Ga1 In1 N4 Sc2 (Pmmm, orthorhombic), neutral Li interstitial (Li_i), 32-atom simulation cell by r²SCAN -> greatest distance moved by any host atom 0.356 Å
As1 O6 Pb1 Pt1 (P312, trigonal), neutral Li interstitial (Li_i), 27-atom simulation cell by r²SCAN -> greatest distance moved by any host atom 0.224 Å
Cd1 F6 Li1 Rb2 (Fm-3m, cubic), neutral Rb interstitial (Rb_i), 40-atom simulation cell by r²SCAN -> greatest distance moved by any host atom 0.649 Å
As2 Ga1 In5 Sb4 (Pm, monoclinic), neutral Sb interstitial (Sb_i), 24-atom simulation cell by GGA-PBEsol -> greatest distance moved by any host atom 2.787 Å
Ge1 Si1 (Pmm2, orthorhombic), neutral vacant Si site (Va_Si) (site 1 of 5), 64-atom simulation cell by r²SCAN -> greatest distance moved by any host atom 2.084 Å
BaCuN (P-1), neutral H interstitial, 36-atom cell by r²SCAN -> greatest distance moved by any host atom 0.204 Å
Ca1 N2 Sn1 (I-42d, tetragonal), neutral Sn interstitial (Sn_i), 32-atom simulation cell by r²SCAN -> greatest distance moved by any host atom 1.194 Å
Hf1 Re3 S4 Te4 (R3m, rhombohedral), neutral Hf interstitial (Hf_i), 24-atom simulation cell by r²SCAN -> greatest distance moved by any host atom 0.116 Å
La3 N3 O4 Si2 (I-4m2, tetragonal), neutral H interstitial (H_i), 48-atom simulation cell by r²SCAN -> greatest distance moved by any host atom 0.234 Å
C5 Si7 (Pm, monoclinic), neutral Li interstitial (Li_i), 24-atom simulation cell by r²SCAN -> greatest distance moved by any host atom 0.244 Å
Al1 In2 N4 Sc1 (Amm2, orthorhombic), neutral In interstitial (In_i), 32-atom simulation cell by r²SCAN -> greatest distance moved by any host atom 2.224 Å
N2 Zr3 (R-3c, rhombohedral), neutral N interstitial (N_i), 30-atom simulation cell by r²SCAN -> greatest distance moved by any host atom 0.115 Å
As4 In6 N1 P1 (Pm, monoclinic), neutral Cu interstitial (Cu_i), 24-atom simulation cell by r²SCAN -> greatest distance moved by any host atom 0.795 Å
Si (P2221), neutral H interstitial, 72-atom cell by HSE -> greatest distance moved by any host atom 0.344 Å
Au1 Ca3 Ge2 In3 (P31m, trigonal), neutral B interstitial (B_i), 27-atom simulation cell by r²SCAN -> greatest distance moved by any host atom 0.318 Å
Sb1 Te1 U1 (P4/nmm, tetragonal), neutral H interstitial (H_i), 24-atom simulation cell by GGA-PBEsol -> greatest distance moved by any host atom 0.178 Å